lanthanum lithium silicide (LaLiSi3) (I4mm, tetragonal); PET-MAD-S 1.6 (machine-learned potential); formation energy: -0.34 eV atom⁻¹
KNaH2 (P4/mmm); GGA-PBEsol; crystal density: 1.457 g/cm^3; average nearest-neighbor distance ⟨d_NN⟩: 2.630 angstrom; mean nearest-neighbour (NN) distance of sodium for a coordination number of 6: 2.634 angstrom; mean nearest-neighbour (NN) distance of potassium for a coordination number of 6: 2.634 angstrom
beryllium telluride (F-43m, cubic), uniaxial strain ε = -2% along [111]; GW (G0W0@PBE); theoretical direct band gap: 4.399 eV [expt.: unstrained BeTe (F-43m): smallest direct gap = 4.1 eV (298 K)]
vanadium cobalt silicide (VCoSi) (F-43m, cubic); GGA-PBE; hole effective mass (harmonic mean over directions): 0.658 m0